{"formula": "Co4PtAl5", "sg": "P4/mmm, tetragonal", "case": "neutral Co vacancy (V_Co) (site 2 of 2), 40-atom cell, μ_i = μ_i(pure element)", "xc": "BLYP", "remark": "doubtful: it includes the strain energy of another functional's geometry", "formation energy [eV]": 0.75}
{"formula": "HfCoSn", "sg": "P-62c, hexagonal", "case": "neutral antisite Hf on the Co sublattice (Hf_Co) (10-fold site), 36-atom cell, μ_i = μ_i(pure element)", "xc": "PBEsol", "formation energy [eV]": 3.33}
{"formula": "YSc2In3N6", "sg": "P4mm, tetragonal", "case": "neutral antisite Sc on the In sublattice (Sc_In) (site 1 of 3), 48-atom cell, μ_i = μ_i(pure element)", "xc": "PBEsol", "formation energy [eV]": -4.36}
{"formula": "Pd6ZnBi", "sg": "P4/mmm, tetragonal", "case": "neutral antisite Zn on the Bi sublattice (Zn_Bi), 32-atom cell, μ_i = μ_i(pure element)", "xc": "vdW-DF3-opt2", "remark": "doubtful: it includes the strain energy of another functional's geometry", "formation energy [eV]": 0.20}
{"formula": "SrCu3O4", "sg": "Cmmm, orthorhombic", "case": "neutral antisite Sr on the Cu sublattice (Sr_Cu) (site 2 of 2), 32-atom cell, μ_i = μ_i(pure element)", "xc": "r²SCAN", "remark": "doubtful", "formation energy [eV]": -3.48}
{"formula": "AgIn5S4Se4", "sg": "P-42m, tetragonal", "case": "neutral Cu interstitial (Cu_i), 28-atom cell, μ_i = μ_i(pure element)", "xc": "PBEsol", "formation energy [eV]": 0.42}
{"formula": "In5N2PAs2", "sg": "Cm, monoclinic", "case": "neutral Cu interstitial (Cu_i), 30-atom cell, μ_i = μ_i(pure element)", "xc": "PET-OMat-S (machine-learned potential)", "formation energy [eV]": 0.38}
{"formula": "Pd2Au", "sg": "I4/mmm", "case": "neutral Au-on-Pd antisite, 27-atom cell, Pd-rich", "xc": "HSE06", "remark": "doubtful: it includes the strain energy of another functional's geometry", "formation energy [eV]": 0.13}
{"formula": "Ag5In4", "sg": "P-1, triclinic", "case": "neutral antisite Ag on the In sublattice (Ag_In) (next to 9 Ag and 3 In), in the indium-rich limit, using a cell of 36 atoms", "xc": "r²SCAN", "formation energy [eV]": -0.01}
{"formula": "Zn2In2S5", "case": "neutral Zn vacancy (V_Zn) (site 1 of 2) in a sheet, 36-atom cell, μ_i = μ_i(pure element)", "xc": "r²SCAN", "remark": "doubtful: the cell, or its vacuum, may be too small for this result", "formation energy [eV]": 2.62}
{"formula": "Sr2SnGe2", "sg": "P4/mbm, tetragonal", "case": "neutral antisite Ge on the Sn sublattice (Ge_Sn), 30-atom cell, μ_i = μ_i(pure element)", "xc": "PBEsol", "remark": "doubtful: the cell's symmetry or starting geometry may have kept it from a lower structure", "formation energy [eV]": 0.55}
{"formula": "MgLa2CBi", "sg": "P4/mmm, tetragonal", "case": "neutral B interstitial (B_i), 40-atom cell, μ_i = μ_i(pure element)", "xc": "r²SCAN", "remark": "doubtful", "formation energy [eV]": 2.25}
{"formula": "Zr4C3O", "sg": "Cmmm, orthorhombic", "case": "neutral C vacancy (V_C) (site 2 of 2), 32-atom cell, μ_i = μ_i(pure element)", "xc": "LDA", "remark": "doubtful: it includes the strain energy of another functional's geometry", "formation energy [eV]": 1.25}
{"formula": "Mg2TaAlB8", "sg": "P6/mmm, hexagonal", "case": "neutral antisite Al on the Ta sublattice (Al_Ta), 48-atom cell, μ_i = μ_i(pure element)", "xc": "r²SCAN", "formation energy [eV]": 2.20}
{"formula": "Ti2WIn", "sg": "P4/mmm, tetragonal", "case": "neutral antisite W on the Ti sublattice (W_Ti), 32-atom cell, μ_i = μ_i(pure element)", "xc": "r²SCAN", "formation energy [eV]": 0.94}
{"formula": "Ti2W", "sg": "P-3m1", "case": "neutral Ti vacancy, 27-atom cell, Ti-rich", "xc": "r2SCAN+SOC", "formation energy [eV]": 2.85}
{"formula": "VB2F8", "sg": "C2/m, monoclinic", "case": "neutral Li interstitial (Li_i), 33-atom cell, μ_i = μ_i(pure element)", "xc": "vdW-DF-C09", "remark": "doubtful: it includes the strain energy of another functional's geometry", "formation energy [eV]": -0.76}
{"formula": "Ti5Te", "sg": "Cmmm", "case": "neutral Ti vacancy (site 2 of 3), 36-atom cell, Ti-rich", "xc": "r²SCAN", "formation energy [eV]": 1.90}
{"formula": "YRhPt", "sg": "Imma, orthorhombic", "case": "neutral antisite Pt on the Y sublattice (Pt_Y), 36-atom cell, μ_i = μ_i(pure element)", "xc": "HSE06", "remark": "doubtful: it includes the strain energy of another functional's geometry", "formation energy [eV]": 1.33}
{"formula": "MnS2", "sg": "Pm", "case": "neutral S vacancy (site 4 of 4), 24-atom cell, Mn-rich", "xc": "r2SCAN+rVV10", "remark": "doubtful", "formation energy [eV]": -0.04}
{"formula": "Sc4RhZnGa2", "sg": "R-3m, rhombohedral", "case": "neutral Ga vacancy (V_Ga), 32-atom cell, μ_i = μ_i(pure element)", "xc": "r2SCAN-L", "remark": "doubtful: it includes the strain energy of another functional's geometry", "formation energy [eV]": 1.81}
{"formula": "Mg5Al9", "sg": "R-3m, rhombohedral", "case": "neutral Mg self-interstitial (Mg_i), in the magnesium-rich limit, using a cell of 56 atoms", "xc": "HSE06", "remark": "doubtful: it includes the strain energy of another functional's geometry", "formation energy [eV]": 0.86}
{"formula": "Y2NiAl8", "sg": "P4/mmm, tetragonal", "case": "neutral Al vacancy (V_Al) (site 3 of 3), 33-atom cell, μ_i = μ_i(pure element)", "xc": "r2SCAN+SOC", "formation energy [eV]": 1.61}
{"formula": "Nb3Zn", "sg": "Pm-3n, cubic", "case": "neutral Zn vacancy (V_Zn), in the niobium-rich limit, using a cell of 32 atoms", "xc": "MACE-MPA-0 (machine-learned potential)", "formation energy [eV]": 2.40}